Pt3Si (space group Pnma), r2SCAN structure, axes c < a < b by r2SCAN with spin–orbit coupling + Boltzmann transport with a constant mean free path (remark: not checked against measurements) → orbital MR (B ⊥ I, Bλ = 100 T nm, three-axis average) 3.8 %, orbital MR (B ⊥ I, Bλ = 1000 T nm, three-axis average) 97 %, orbital LMR at B × MFP = 100 T nm (mean of three axes) 1.9 %, orbital LMR at B × MFP = 1000 T nm (mean of three axes) 27 %
SiN adsorbed on Al-terminated γ-TiAl(110) by r2SCAN+rVV10//rev-vdW-DF2 (remark: the same calculation in rev-vdW-DF2 missed its lab check; the slab's lower magnetic state isn't used) → E_form (ref. NH3(g), SiH4(g), H2(g)) -1.24 eV